Simulation summary

Si at the bcc Mo Σ13 (431)[-111] symmetric tilt boundary (on a Mo site at a distance of 2.9 Å from the grain boundary plane, 1 solute atom per 1.01 nm² of boundary) was studied in r2SCAN (remark: this method missed its lab check), where its solute segregation energy, referenced to a substitutional site in bulk Mo (negative values favour segregation) equals -0.08 eV.